DFT results

Calculations on Co3Sn4 (R-3m) (on the lattice of Rh3Sn4) with PBEsol+DMFT yield a theoretical energy gap of 0.00 eV.

With HSE06, we obtain for HfTi₃Co₂Au₂ (Cm) (at 15 GPa) a theoretical energy gap of 0.00 eV.

Calculations on CrCoPt2 (P4/mmm) with HSE12s (remark: doubtful: the cell isn't fully relaxed) yield a theoretical energy gap of 0.00 eV.

Calculations on Hf4Sb2AsP (P-3m1) with HISS yield a theoretical energy gap of 0.00 eV.